[DFT (PBEsol)] tetragonal Nb4N3(100), 10.9 Å film: mean NN distance = 2.113 Å, distance between the top and bottom atomic planes of the slab = 9.034 Å, minimum interatomic distance = 2.036 Å
[DFT (PBEsol)] TiTa (Cmmm): lattice parameter a = 3.231 Å, lattice parameter b = 4.596 Å, c-axis lattice parameter = 4.595 Å, theoretical density = 11.14 g/cc, mean NN distance = 2.809 Å, minimum interatomic distance = 2.809 Å
[MACE-MPA-0 (machine-learned potential)] HgZn2S3 (P63mc), neutral mercury-on-sulfur antisite defect (Hg_{S}) (next to 4 Zn), 36-atom cell, from the pure elements: E_f = 3.05 eV
[PBE+D3(BJ)] NbSn2S4Se2 (P3m1), antimony dopant on a selenium site (Sb_{Se}) (next to 3 Sn), 1 in 8: lattice parameter a = 3.595 Å, c-axis lattice parameter = 17.77 Å, mean dopant-site bond length (CN = 3) = 2.927 Å, change in average atomic volume = 0.432 %
[PET-OMAD-S (machine-learned potential)] GaIn3O6 (R3), germanium dopant on a gallium site (Ge_{Ga}), 1 in 4: ΔE_sub = 0.77 eV
[MACE-MPA-0 (machine-learned potential)] Y4Pt4Sn3Ge (P-43m): G_Hill = 18.90 GPa, polycrystalline Young's modulus (Hill) = 51.47 GPa, ω_max(Γ) of the simulation cell = 159.6 cm^-1, ν_VRH = 0.362, longitudinal sound speed in the polycrystalline material = 3.139 km/s, polycrystalline shear wave velocity = 1.462 km/s
[DFT (r2SCAN)] Cd6SSe5 (R3), antimony dopant on a cadmium site (Sb_{Cd}) (site 1 of 4), 1 in 12 (remark: doubtful: the moment doesn't fit the electron count, so bands are partly filled on this k-mesh): total magnetic moment per cell = 0.555 μ_B, highest spin magnetic moment among all atomic sites = 0.146 μ_B
[DFT (PBEsol)] TiCo2NiSi5 (Imm2), neutral vacant silicon site (Vac_{Si}) (next to 3 Co, 1 Ni and 6 Si), 36-atom cell, from the pure elements: E_f = 2.68 eV
[hybrid DFT (HSE06)] SiGe (Pm): theoretical band gap = 0.85 eV; vs experiment: Si0.5Ge0.5 (alloy, amorphous): optical gap 1.45 eV (film, hydrogenated a-Si,Ge:H, about 50 at.% Ge, glow discharge, Tauc plot)
[DFT (PBE)] In2GaAlSb4(11-20) (R3m), 6.8 Å film: theoretical band gap = 0.23 eV
[vdW-DF2] HfMoC (Pnma), neutral vacant molybdenum site (Vac_{Mo}), 24-atom cell: density of states within about 0.4 eV of the Fermi energy = 0.595 states/eV per atom
[SCAN] graphite (carbon) (P63/mmc), neutral vacancy (Vac_{C}) (site 2 of 2), 36-atom cell, from the pure elements (remark: doubtful: it includes the strain energy of another functional's geometry): E_f = 7.46 eV
[DFT (LDA)] PbSnP2 (P3m1): volume = 29.0 Å^3/atom
[HSEsol] BaYbPBr (R3m) (remark: 4f levels left out): theoretical band gap = 2.00 eV
[LAK] Ti6CSi2 (P-62m): density of states within about 0.4 eV of the Fermi energy = 0.437 states/eV per atom
[DFT (PBEsol)] InGaAlP3(11-20) (P3m1), 6.0 Å film: theoretical minimum direct band gap = 0.671 eV